{"compound": "PdTaNbS6", "space_group": "Cm", "system": "sheet, 1 layer", "method": "r2SCAN+rVV10", "work function Φ [eV]": 5.62}